First-principles data

ScC2 (P6/mmm) by GGA-PBEsol -> in-plane ρλ product 8.029 10⁻¹⁶ Ω m², out-of-plane (c-axis) ρλ product 5.581 10⁻¹⁶ Ω m²
Ag2Sn (R-3m) by GGA-PBEsol -> in-plane ρλ product 8.930 10⁻¹⁶ Ω m², out-of-plane (c-axis) ρλ product 12.28 10⁻¹⁶ Ω m²
CoCuAl2 (R3m) by GGA-PBE -> in-plane ρλ product 9.510 10⁻¹⁶ Ω m², out-of-plane (c-axis) ρλ product 9.226 10⁻¹⁶ Ω m²
hcp Li by GGA-PBEsol -> in-plane ρλ product 9.792 10⁻¹⁶ Ω m², out-of-plane (c-axis) ρλ product 9.413 10⁻¹⁶ Ω m²
Ta2NbC3 (I4/mmm) by GGA-PBEsol -> in-plane ρλ product 6.930 10⁻¹⁶ Ω m², out-of-plane (c-axis) ρλ product 20.57 10⁻¹⁶ Ω m², Hill-averaged Poisson ratio 0.234, aggregate compressional wave velocity V_P 7.117 km/s, transverse elastic wave velocity in the polycrystal 4.192 km/s, Debye characteristic temperature from elastic data 622.3 K
RhCu (P3m1) by GGA-PBEsol -> in-plane ρλ product 6.605 10⁻¹⁶ Ω m², out-of-plane (c-axis) ρλ product 8.654 10⁻¹⁶ Ω m²
L10 ZnPt (P4/mmm), on the lattice of FePt by GGA-PBE -> in-plane ρλ product 10.02 10⁻¹⁶ Ω m², out-of-plane (c-axis) ρλ product 7.341 10⁻¹⁶ Ω m²
bct In, at 4 GPa by GGA-PBE -> in-plane ρλ product 6.541 10⁻¹⁶ Ω m², out-of-plane (c-axis) ρλ product 7.480 10⁻¹⁶ Ω m²